Simulation summary

* trigonal Zr₃SeTe₅ (P3m1), -1.6% biaxial strain in the (0001) plane: r2SCAN+D3(BJ) calculated bandgap 0.00 eV
* ScTiO (P4/nmm): MACE-MPA-0 (machine-learned potential) E_f -2.02 eV per atom
* monoclinic ordered In₀.₂₅Ga₀.₅Al₀.₂₅Sb₀.₅As₀.₅ (Cm): r2SCAN min. optical phonon freq. at Γ (imag. as negative) 48.42 cm^-1
* tetragonal ordered YSc₀.₅In₀.₅N₂ (P4/mmm), -0.5% biaxial strain in the (001) plane: BEEF-vdW (remark: without LO-TO splitting) top zone-centre optical mode 472 cm^-1
* BaAu2SiTe3Se (P1): HSE06 calculated minimum vertical band gap 1.130 eV
* orthorhombic ScHf₃N₄ (Cmmm), on the lattice of ScTi3N4: r2SCAN room-temperature resistivity 8.2 micro-ohm cm
* α-AgGaO₂: HSE06 median of the energy distribution of optical transitions 6.876 eV
* monoclinic LaYO₄ (Cm), on the lattice of LuYO4: BLYP calculated bandgap 3.46 eV
* cubic MgTi₃N (Pm-3m), on the lattice of MgZr3N: mBEEF mean density of states in a window of roughly ±0.2 eV centred on EF 0.908 states/eV per atom
* hexagonal ordered Ca₂NCl₀.₅I₀.₅ (P-6m2), -3% uniaxial strain along [11-20], other dimensions held: PET-OMat-S (machine-learned potential) strain energy per atom 7.517 meV atom⁻¹, uniaxial stress σ (positive in tension) -3.882 GPa
* rhombohedral ordered AgMg₀.₅Hg₀.₅F₃ (R-3): RPA@r2SCAN E_f -2.00 eV per atom
* tetragonal K₂CsOBr (P4/mmm): GAM Voigt–Reuss–Hill shear modulus 10.42 GPa, isotropic Young's modulus in the Voigt–Reuss–Hill (VRH) scheme 26.01 GPa, elastic constant C11 37.79 GPa, elastic constant C12 12.30 GPa, elastic constant C13 6.51 GPa
* ZnGaAsS (R3m), +2.25% biaxial strain in the (0001) plane: LDA strain energy per atom 10.58 meV atom⁻¹, mean in-plane stress (negative in compression) 3.574 GPa
* rhombohedral Sr₂Au₃Ge (R-3m), -0.75% biaxial strain in the (0001) plane: MACE-MPA-0 (machine-learned potential) atomic volume 23.3 A^3/atom
* monoclinic TiSn₂Se₆ (C2/m): rVV10 mean density of states in a window of roughly ±0.2 eV centred on EF 0.365 states/eV per atom, Voigt–Reuss–Hill shear modulus 15.53 GPa, isotropic Young's modulus in the Voigt–Reuss–Hill (VRH) scheme 40.80 GPa, Poisson's ratio (Hill) 0.314
* In5Ga2Sb3As4 (R3m), -2.4% uniaxial strain along [0001]: PBEsol atomic volume 28.9 A^3/atom